DFT results

Q: What does the filling of voids (r2SCAN) give for CaTi3O7 in Pnma (element: Li)?
A: The incorporated Li content x (atoms/f.u.) is 0.25.

Task: estimate the the study of adsorption in HSE06 (starting from r2SCAN's structures) result for the (0001) face of ilmenite-type manganese metagermanate in R-3.
Answer: energy of adsorption of OH from the Heyd–Scuseria–Ernzerhof (HSE06) functional 0.68 eV

Task: estimate the the study of adsorption in HSE06 (starting from r2SCAN+rVV10's structures) result for the (1 1 0) face of rubidium trisulfide in Cmc21.
Answer: ΔE_H* (HSE06) 0.28 eV

Q: What does r2SCAN give for the (1 0 0) face of Ba4Mg(CN2)4F2 in I-4?
A: The γ_surf is 0.51 J/m².